DFT results

With r2SCAN, we obtain for a Zn atom (bonded to 4 O; 3.28 Å from the defect) at interstitial H (charge +1; as a hydroxyl; nearest metals Ga at 2.3 Å, Ga at 2.6 Å, In at 2.8 Å, In at 3.1 Å and In at 3.1 Å) in amorphous InGaZnO4 (cooled at 3 K/ps) (remark: not checked against measurements; a learned potential made the glass; without the cell's charged background, about 0.2 eV higher per unit of positive charge; with the core hole its sign may differ) an initial-state zinc 1s core-electron binding energy minus its mean value in the film without defects of 0.27 eV and an initial-state Zn 1s core-level shift (CLS) from the same atom's binding energy in the pristine structure of 0.20 eV.